Computed values

Crystal & Symmetry & System & Method & Result \\
\hline
orthorhombic Mg4SeTe3 & No. 31 & - & r2SCAN & maximum zone-centre vibrational frequency of the computational cell 289.0 cm-1 \\
tetragonal LaCu2GaGe & No. 107 & at the lattice parameters of LaRh2GaGe & WC & density of states N(E) averaged over approximately EF ± 0.2 eV 0.388 states/eV per atom \\